* rutile TiO2 (space group P42/mnm), Ru on Ti's site, net spin 1 μB at charge +3 and 2 μB at charge +2: DD-r2SCAN + one-dimensional multiphonon theory with HSE06 coupling (remark: depends on the cell's size; the host also self-traps holes; from an extrapolated curve; such values missed their lab check badly, and real capture can be far faster) σp (direct multiphonon, 300 K, q = +2) 1.8e-16 cm²
* MoN (space group Pnma, no. 62), V_Mo–He complex, He adjacent to 6 N and 4 Mo, E_f(vacancy) included, reference states: He gas for the solute, pure Mo for the removed atom: PBEsol on rescaled r2SCAN geometries (remark: not checked against measurements; the defect's cell may have distorted, which slightly raises its energy) solution energy E_sol excluding zero-point energy 2.51 eV, ΔE_sol (with r2SCAN ZPE correction) 2.62 eV
* the reaction AlClF* → AlF* + Cl* on Al-terminated Ni2Al3(10-11): harmonic transition-state theory on optB88-vdW//rev-vdW-DF2 (remark: the same calculation in rev-vdW-DF2 missed its lab check on barriers) log10 kf(200 °C) in s⁻¹ 9.9, log10 kf(300 °C) in s⁻¹ 10.4, log10 kf(400 °C) in s⁻¹ 10.8, log10 of the reverse rate constant in s⁻¹ at 300 °C, per site at unit coverages 6.8
* GaN(0001) with an Cl to top-Ga ratio of 3:4, one impact of a neutral 35 eV Ar atom, incidence 0° from the normal, target 0.1 Å from the outermost atom, Cl, straight path 0.13 Å from Cl elevated 2.1 Å above the top and 0.40 Å from Ga at the top, T_slab = 0 K: r2SCAN+rVV10 on r2SCAN geometries (remark: not checked against measurements; one trajectory, not a mean; too near zero to tell its sign) E(relaxed slab) + E(departed species at rest) − E(initial slab) − E(free projectile) 0.00 eV
* Zn segregant at the N-terminated Rh(111)/WC-type TaN(0001) coincidence interface, 1 solute per 1.00 nm², 16:13 surface unit cell match, twist angle 13.9°, TaN strain 1.5% and 1.5%: DFT-r2SCAN (remark: this method missed its lab check; an idealized interface, with no sites tried inside the TaN; the host has moments that may be an artifact; the fracture surfaces are metastable) Rice-Wang strengthening energy per solute atom (positive = strengthening, negative = embrittling), solute remaining on the Rh surface -0.13 eV, Δ(2γ_int), solute on the Rh fracture surface -0.02 J/m^2
* (101)-oriented alpha-cristobalite SiO2 with 4.9 Q3 Si-OH surface sites per nm², gain peak (mostly the umbrella of CH3 bonded to Al) in the infrared difference spectrum (after less before, reacting groups only, field normal to the surface, 20 cm-1 line width) of the step O-SiMe3* + AlMe2(OiPr) → O-AlMe(OiPr)* + SiMe4 (earlier: SiMe3(NMe2) binds at O-H and loses NMe2 as HNMe2), simulation cell of 1.6 nm²: r2SCAN+rVV10 (remark: such values missed their lab check in r2SCAN+rVV10; the product may have lower forms) harmonic normal-mode frequency 1223 cm⁻¹
* bixbyite In2O3, arsenic dopant on an oxygen site, charge +2, spin 1/2, about C1 symmetry, nucleus: In with 4 O at 2.06 to 2.17 Å and 1 As at 2.43 Å, 2.43 Å from the atom with the most spin: DD-PBE0 on HSE06 geometries (remark: this charge is never the stable one; the isotropic part lacks core polarization) Fermi contact hyperfine parameter a of ¹¹⁵In -105 MHz, anisotropic ¹¹⁵In hyperfine interaction constant b (A∥ = a + 2b) 3.85 MHz
* non-crystalline In–Ga–Zn oxide with [In]:[Ga]:[Zn] = 1:3:2, Ga atom (with a share of the trapped electrons; neighbours O at 1.91, 1.91 and 1.98 Å; nearest metal In at 2.68 Å; 2.96 Å from the defect) at interstitial H (charge -1; as a hydroxyl; nearest metals Ga at 2.4 Å, Zn at 2.4 Å, In at 2.7 Å, Ga at 3.0 Å and Ga at 3.0 Å): HSE06 ΔSCF on r2SCAN geometries (remark: not checked against measurements; a learned potential made the glass; metals trap two of the electrons, and in HSE06 such forms are almost never as stable as charge +1; without the cell's charged background, about 0.2 eV higher per unit of positive charge) Ga 2p core-level shift (CLS) from the mean Ga binding energy in the pristine film -0.75 eV
* gaseous Ni(OH)(hfac), name: (hexafluoroacetylacetonato)(hydroxo)nickel: B2GP-PLYP-D3(BJ)//ωB97X-D3(BJ) (remark: the singlet is spin-contaminated, so the true gap is probably about twice this) ΔE(triplet → singlet) excluding zero-point energy 0.52 eV
* uncoated θ-TaN(0001) whose outermost layer is Ta, ordered monolayer of the phosphonic acid C18H39O3P (R-PO(OH)2 → RPO3H* + ½ H2, R = octadecyl), 3.84 × 10¹⁴ molecules/cm², 2 per cell: rev-vdW-DF2 (remark: this kind of calculation missed its lab check; a head's P has sunk onto the metal, so it's no plain phosphonate; a packing that reacted further is lower, so the layer may not last; a proton has passed between the heads, so the equation gives their average form) SAM thickness (uncoated surface's top atom to molecules' top atom, H atoms excluded) 18.6 Å
* the reaction SiH3CH3* → CH3* + SiH3* on Si-terminated NbSi2(10-12) precovered with 16.3 F per nm², 1.53 nm² cell: rev-vdW-DF2 (remark: not checked against measurements; the surface itself rearranges; it may split as it lands; the layer rearranges into a higher form than its reference, and a lower one may exist; the layer has a lower arrangement that the search missed; may include a further rebuilding of the surface) reaction energy with each species adsorbed separately 0.68 eV
* amorphous In-Ga-O with In:Ga = 2:1, O atom (neighbours Ga at 1.82 Å (which has 4 O), In at 2.07 Å (6 O), In at 2.19 Å (5 O)), quench 4, defect-free, rearranged to lower energy, 1 eV broadening, energies calibrated to expt. ZnO peak: LAK with a full core hole on r2SCAN geometries (remark: such values missed their lab check; a learned potential made the glass) O K-edge absorption onset at a cross section of 0.25 Mb 532.05 eV, centroid energy of the O K-edge absorption spectrum between 528 and 548 eV 538.46 eV, position of the 1st of 4 absorption peaks at the O K edge 533.5 eV, O K-edge NEXAFS peak energy (2nd peak out of 4) 536.0 eV, energy of the 3rd of 4 peaks in the O K-edge XAS spectrum 538.7 eV, oxygen K-edge absorption peak energy (4th of 4 peaks) 543.9 eV
* Ag adatom on freestanding monolayer 1T-HfS2: r2SCAN+rVV10 (remark: a shallow level, mostly set by the cell's size; depends on the cell's size; such values missed their lab check) E(1+/0) - E_VBM 1.40 eV, donor ionization energy (1+/0) 0.23 eV, (+1/0) transition level referenced to vacuum -5.31 eV
* Sr-Zr co-doped wurtzite AlN with 8.33% Sr and 8.33% Zr on the cation sites, stress-free, single Al40Sr4Zr4N48 special quasirandom structure, lowest-barrier path found without constraints for polarization reversal in 48 formula units: r2SCAN+rVV10 (remark: not checked against measurements) ΔEsw (switching barrier) 74.2 meV per formula unit
* OH-covered a-HfO2 with 6.7 OH sites per nm², reaction O-H* + InMe3 → O-InMe2* + CH4 (first ligand exchange), simulation cell of area 1.19 nm²: transition-state theory on RPBE//r2SCAN+rVV10 (remark: r2SCAN+rVV10 missed its lab check on barriers; one patch of a glass that a learned potential made) log10 of the reaction rate per free site (s⁻¹) from the gas phase at 1 Torr and 400 °C -5.3
* amorphous La2O3, reaction La-O + H2O → La-OH + H-O of one molecule with one La-O bond, at one 2.34 Å bond picked as typical, with the attacked La bonded to 7 O, and the leaving O to 4 La at angles of 96°, 102° and 102° to the bond: PBE0-D3(BJ) on r2SCAN+rVV10 geometries (remark: a learned potential made the glass; the attacked bond doesn't fully break) calculated HOMO–LUMO gap of the transition-state cell at Γ 5.69 eV